According to PBE0-D3(BJ)//ωB97X-D3(BJ), the gas-phase dissociation i-C3F7OCH3 → i-C3F7 + OCH3 (parent molecule: heptafluoroisopropyl methyl ether) (remark: not checked against measurements) has a bond dissociation energy at 0 K of 3.62 eV.

According to CCSD(T)//ωB97X-D3(BJ), cleavage of the SnBr3–Br bond in gas-phase SnBr4 (remark: not checked against measurements) has a bond dissociation energy at 0 K of 2.97 eV.

According to r2SCAN-D4//ωB97X-D3(BJ), cleavage of the GeH3–Cl bond in gas-phase GeH3Cl (remark: not checked against measurements) has a bond dissociation energy at 0 K of 4.04 eV.

According to r2SCAN-D4//ωB97X-D3(BJ), cleavage of the GeH(OH2)–H bond in gas-phase GeH2(OH2) (remark: not checked against measurements) has a bond dissociation energy at 0 K of 2.92 eV.

At the ωB97M-V//ωB97X-D3(BJ) level, the gas-phase dissociation InMe(iPr) → In(iPr) + CH3 (remark: not checked against measurements) shows a bond dissociation energy at 0 K of 1.18 eV.

At the PBE0-D3(BJ)//ωB97X-D3(BJ) level, the dissociation of gaseous CH2SiH3 into SiH3 and CH2 (parent molecule: silylmethyl radical) (remark: not checked against measurements) shows a bond dissociation energy at 0 K of 4.08 eV.

According to PBE0-D3(BJ)//ωB97X-D3(BJ), Rh–C2H4 bond cleavage in gas-phase Rh(C2H4) (remark: not checked against measurements; a ground state's spin is unsure; an atom's spin-orbit lowering may be too small) has a bond dissociation energy at 0 K of 1.79 eV.

According to r2SCAN-D4//ωB97X-D3(BJ), the gas-phase dissociation Hf(NEtMe) → Hf + NEtMe (remark: not checked against measurements; an atom's spin-orbit lowering may be too small) has a bond dissociation energy at 0 K of 3.81 eV.

According to B2GP-PLYP-D3(BJ)//ωB97X-D3(BJ), the gas-phase dissociation AlMe2(OCH2CF3) → AlMe2 + OCH2CF3 (remark: not checked against measurements) has a bond dissociation energy at 0 K of 5.21 eV.

According to PBE0-D3(BJ)//ωB97X-D3(BJ), the gas-phase dissociation GaCl2(StBu) → GaCl2 + StBu (remark: not checked against measurements) has a bond dissociation energy at 0 K of 3.28 eV.

At the r2SCAN-D4//ωB97X-D3(BJ) level, the gas-phase dissociation Ni(N2) → Ni + N2 (remark: not checked against measurements; an electronic state is unsure) shows a bond dissociation energy at 0 K of 0.89 eV.

According to r2SCAN-D4//ωB97X-D3(BJ), cleavage of the La(OH)–O bond in gas-phase LaO(OH) (remark: not checked against measurements) has a bond dissociation energy at 0 K of 7.28 eV.